Calculated properties

compound & symmetry & functional & result \\
\hline
lead sulfide (PbS) & #186 & r2SCAN with spin–orbit coupling & magnitude of the valence-band spin splitting 130 meV; spin splitting of the conduction band 8 meV; k-linear conduction-band spin-splitting coefficient 0.36 eV Å \\
SmCo4B (samarium cobalt boride) & P6/mmm & r2SCAN & local magnetic moment on B excluding 4f moments -0.08 μB \\
cinnabar-type HgO & - & r2SCAN+rVV10 & electron eff. mass (ab plane) 2.6 m_0; electron effective mass along the c axis 0.61 m_0 \\
intermetallic Sr$_3$Zn$_2$Al$_4$ & #187 & r2SCAN & D(E$_F$) 0.51 per eV per atom \\
intermetallic ZrOs & #221 & r2SCAN & 4d-projected local density of states at the Fermi level per eV per zirconium atom 0.16; 5d-projected local density of states at the Fermi level per eV per osmium atom 0.11 \\
In$_2$SbP & #122 & r2SCAN & r²SCAN energy gap without spin-orbit interaction 0.50 eV \\
gadolinium oxide (Gd$_7$O$_{12}$) & #148 & r2SCAN & magnetic polarization J 1.92 T; spin polarisation at the Fermi level 100 % \\
Cu$_4$Te$_5$O$_{12}$Cl$_4$ & #85 & r2SCAN+U & shortest Te–O distance 1.87 Å; shortest Cu–O distance 1.93 Å; shortest Cu–Cl distance 2.25 Å \\
titanium niobium germanide (TiNb$_4$Ge$_3$) & #140 & r2SCAN & shortest Ge–Ge distance 2.53 Å; shortest Ti–Ti distance 2.53 Å; shortest Ti–Ge distance 2.64 Å; shortest Nb–Ge distance 2.70 Å \\
potassium iron scandium sulfide (KFeScS$_3$) & #11 & r2SCAN shifted to the HSE06 gap & static refractive index n(0) 2.44; high-frequency dielectric constant ε$_∞$ 5.95; index of refraction at 589 nm 2.35; birefringence in the long-wavelength limit 0.645; birefringence at 589 nm 1.695; direct absorption edge (α = 1 μm⁻¹) 1.73 eV \\
Er$_4$Po$_3$S$_4$ & #12 & r2SCAN+rVV10 & mean Bader atomic volume of erbium 15.7 Å³; mean Bader atomic volume of polonium 42.4 Å³; mean Bader atomic volume of sulfur 27.5 Å³ \\
copper nickel tin oxide (Cu$_2$NiSnO$_4$) & #10 & r2SCAN+U & heat of formation -1.2 eV atom⁻¹ \\